Ta2O5 (C2/m)
functional: r2SCAN meta-GGA
low-frequency dielectric constant: 37.3
expt.: Ta2O5 (amorphous): static permittivity = 25

SnGe2Te3 (P3m1)
functional: HSE06 hybrid DFT
computed Eg^dir: 0.85 eV

Na2BiSbO6 (R3)
functional: HSE06 hybrid DFT
computed VBM–CBM gap: 3.18 eV

Rh2IrO6 (C2/m)
functional: GGA-PBEsol
electron-phonon-coupling-weighted log-average phonon energy: 45.5 meV
λep⟨(ħω)²⟩: 524 meV²

CsBeH3 (Pnma)
functional: r2SCAN+rVV10
net magnetization: 0.00 Bohr magnetons per atom

Zn2In2S5 (R3m)
functional: r2SCAN+rVV10
vertical energy spacing from the valence band edge to the next band below: 0.00 eV
minimum CB to CB+1 separation ΔE_min around the CBM: 0.94 eV
smallest separation ΔE_min to the next band for near-edge hole states: 0.00 eV
mean effective mass m* of the heavier charge carrier: 0.88 mₑ
contrast in directionality between electrons and holes: 11.0

CsAc2CuSeS3 (Cmcm), element: Cu
functional: GGA-PBEsol
lowest PBEsol frequency among zone-center optical phonons and cell-doubling modes: 21 cm⁻¹

InVO4-V
functional: the Wannier-Mott model (on r2SCAN's masses and permittivity)
excitonic binding energy EB from the Mott–Wannier model: 0.302 eV
exciton radius in the hydrogenic Wannier-Mott model: 3.9 Å

PdIn (Pm-3m)
functional: r2SCAN meta-GGA
net magnetization: 0.00 Bohr magnetons per atom

Ba2PbWO6 (R-3)
functional: r2SCAN meta-GGA
CBM effective mass: 0.70 mₑ

filled Re3B-type V3PN
functional: r2SCAN meta-GGA
computed VBM–CBM gap: 0.00 eV
expt.: band gap = 0 eV (filled Re3B type, a metal, no gap)

SnGeO3 (R-3)
functional: r2SCAN+rVV10, averaged at 300 K
avg. mh*: 0.53 mₑ

CsLaS2 (R-3m)
functional: HSE06 hybrid DFT
computed VBM–CBM gap: 3.32 eV

Cs2Rb2PtH4 (I4/mmm)
functional: r2SCAN+rVV10
computed VBM–CBM gap: 1.86 eV

PbBi2O3(TeO3) (Cmc2_1)
functional: a fit to the RPA's screening (on r2SCAN's bands)
screening wavenumber: 1.31 Å⁻¹

C3N4 (I-42m)
functional: r2SCAN meta-GGA
V/N: 5.9 A^3/atom